DFT results

Crystal & System & Method & Remark & Result \\
\hline
gallium arsenide (GaAs) & nearest-neighbor $\mathrm{O_{As}}$–$\mathrm{Ga_{As}}$ pair, charge -1, Cs symmetry, local vibrational mode: the 2nd highest of 2 found about its light atoms & r2SCAN meta-GGA & - & wave number within the harmonic approximation 384 1/cm; ω$_{harm}$ (64-site cell, 1 k-point) 390 1/cm; harmonic LVM frequency with the defect's ¹⁶O replaced by ¹⁸O 364 1/cm \\
CdTe (F-43m) at a substitutional As doping level of 9.0×10²⁰ cm⁻³ (Te-site dopant fraction x = 6.25%) & periodic array of neutral dopants, at the undoped r2SCAN+rVV10 lattice, site symmetry -43m & r2SCAN meta-GGA & not checked against measurements & mean radius R$_{1}$ of the first coordination shell of As 2.592 Å; displacement of the As atom from its ideal lattice site 0.00 Å; average nearest-neighbor distance of the replaced atom in the undoped crystal 2.822 Å \\
reaction CH3OH* → CH3* + OH* on Ir(111) precovered with 2.5 Me-amd per nm² & 1.61 nm² cell, Me-amd: N,N'-dimethylacetamidinate & optB88-vdW//rev-vdW-DF2 & not checked against measurements & reaction energy with each species adsorbed separately -0.04 eV \\
amorphous In-Ga-Zn-O (In:Ga:Zn = 2:1:3) & O atom (bonded to 4 Zn; 3.04 Å from the defect) at interstitial H (charge -1; as a hydroxyl; nearest metals Zn at 2.3 Å, Zn at 2.3 Å, Zn at 2.5 Å, Zn at 2.6 Å and Zn at 2.8 Å) & LAK on r2SCAN geometries & such values missed their lab check; a learned potential made the glass; metals trap two of the electrons, and in HSE06 such forms are almost never as stable as charge +1; includes a lasting rearrangement of the glass & ¹⁷O NMR quadrupolar coupling parameter C_Q 2.79 MHz \\
reaction MoF$_{5}$(g) + 13/4 SiH$_{2}$I$_{2}$(g) → MoSi$_{2}$(s) + 5/4 SiF$_{4}$(g) + 13/2 HI(g) & - & r2SCAN+rVV10//rev-vdW-DF2 & this method missed its lab check, putting depositions too far uphill & reaction energy without zero-point or thermal corrections -3.35 eV; Gibbs reaction energy at 200 °C, all gases at 1 bar each -5.18 eV; Gibbs reaction energy at 300 °C, all gases at 1 bar each -5.50 eV; Gibbs reaction energy at 400 °C, all gases at 1 bar each -5.84 eV \\
amorphous indium gallium oxide with an atomic In:Ga ratio of 1:2 & Ga atom (bonded to 5 O; 3.56 Å from the defect) at an O vacancy (charge 0; the missing O was bonded to 1 In and 2 Ga; nearest metals Ga at 1.5 Å, In at 1.9 Å, Ga at 2.4 Å, In at 3.2 Å and Ga at 3.6 Å) & r2SCAN meta-GGA & such values missed their lab check; a learned potential made the glass & quadrupole interaction constant C_Q of the ⁷¹Ga nucleus -12.2 MHz; asymmetry parameter η of the electric field gradient tensor 0.81 \\
substitutional fluorine impurity (F_O) in amorphous In-Ga-Zn-O of composition In:Ga:Zn = 1:3:6 & at an O site originally bonded to Ga at 1.83 Å, Zn at 2.04 Å, In at 2.13 Å & HSE06 (relaxed in HSE06) & a learned potential made the glass; not checked against measurements; one site in one model & Fermi level, counted upwards from the conduction band minimum, at which the ion takes two electrons and parts into a neutral O vacancy and a distant ion (charge +1) 0.05 eV \\
CCHNH$_{2}$(a) → CCHNH(a) + H(a) on CoSi$_{2}$(110)-Co/Si & - & RPBE//rev-vdW-DF2 & not checked against measurements & reaction energy with each species adsorbed separately 0.24 eV \\